Within ωB97X-D3(BJ), the gas-phase insertion Ti(CH3)Cl3 + SiCl2 → Ti(SiCl2CH3)Cl3 is found to have a Ti–C interatomic distance for the bond that reacts in the first reactant of 2.01 Å, a Ti–C Mayer bond order in the first reactant (reacting bond) of 1.20 and a Hirshfeld partial charge on the Ti atom of the first reactant of 0.45 e.

Within ωB97X-D3(BJ), the precursor complex in the gas-phase ligand metathesis of Ti(CH$_3$)Cl$_3$ with Al(C$_2$H$_5$)$_3$ giving Ti(C$_2$H$_5$)Cl$_3$ and Al(C$_2$H$_5$)$_2$(CH$_3$) (singlet) is found to have a Ti-C internuclear distance for the bond broken in going from reactants to products of 2.00 Å, a Mayer bond order of the Ti–C bond broken in the reaction of 1.22, an Al-C internuclear distance for the bond broken in going from reactants to products of 1.97 Å, a Mayer bond order of the Al–C bond broken in the reaction of 1.02, a separation of the titanium and carbon atoms between which the reaction forms a bond of 3.77 Å and a Mayer bond order for the titanium–carbon bond established in the course of the reaction of 0.00.

the reactant complex of the gas-phase ligand exchange Al(CH3)2Cl + TiCl4 → Al(CH3)Cl2 + Ti(CH3)Cl3 (singlet) was studied in ωB97X-D3(BJ), where its separation of the titanium and carbon atoms between which the reaction forms a bond equals 4.31 Å and its Mayer bond order for the titanium–carbon bond established in the course of the reaction equals 0.00.

the transition state of the gas-phase ligand exchange Ti(N(CH3)2)3Cp + AlH3 → TiH(N(CH3)2)3 + AlH2Cp (singlet path, step 1 of 2) was studied in ωB97X-D3(BJ), where its Ti-C internuclear distance for the bond broken in going from reactants to products equals 2.43 Å, its Mayer bond order of the Ti–C bond broken in the reaction equals 1.09, its Al-H internuclear distance for the bond broken in going from reactants to products equals 1.59 Å, its Mayer bond order of the Al–H bond broken in the reaction equals 0.74, its separation of the titanium and hydrogen atoms between which the reaction forms a bond equals 2.31 Å and its Mayer bond order for the titanium–hydrogen bond established in the course of the reaction equals 0.22.

the gas-phase ligand exchange TiCpCl3 + AlCl3 → TiCl4 + AlCpCl2 was studied in ωB97X-D3(BJ), where its Ti–C interatomic distance for the bond that reacts in the first reactant equals 2.32 Å, its Ti–C Mayer bond order in the first reactant (reacting bond) equals 2.13, its Hirshfeld partial charge on the Ti atom of the first reactant equals 0.35 e, its bond distance d(Al–Cl) (reactant 2, reacting bond) equals 2.07 Å, its Mayer bond index for the Al-Cl bond that reacts in the second reactant equals 1.27 and its Hirshfeld (stockholder) charge of aluminum in the second reactant equals 0.54 e.